DFT results

Compound; Space group; System; Theory; Remark; Binding energy Eb (Si_Hf′′ + Y_Hf′ -> (Si_Hf–Y_Hf)′′′, positive = bound) [eV]
monoclinic HfO2; P21/c; Y incorporated on the Hf sublattice adjacent to Si incorporated on the Hf sublattice; PBE0; "some electrons of Si_Hf–Y_Hf(-3) may be the host's own; some electrons of Si_Hf(-2) may be the host's own"; -0.15